{"compound": "β-Ga2O3", "space_group": "C2/m, no. 12", "system": "Li-N pair (Li_Ga–N_O), charge +2, spin 1/2, on the Ga site with 4 O at a mean 1.84 Å and the O site with 3 Ga at a mean 1.87 Å, about C1 symmetry, nucleus: Li with 4 O at 1.73 to 2.12 Å, 1 N at 2.15 Å and 1 Ga at 2.42 Å, part of the defect, 2.15 Å from the atom with the most spin", "method": "PBEsol on HSE06 geometries", "isotropic hyperfine constant a(⁷Li) [MHz]": -3.75, "⁷Li dipolar hyperfine coupling T (A∥ = a_iso + 2T) [MHz]": 2.12, "C_Q(⁷Li) [MHz]": 0.24, "site spin magnetisation (Voronoi-cell integration) [electrons]": 0.022}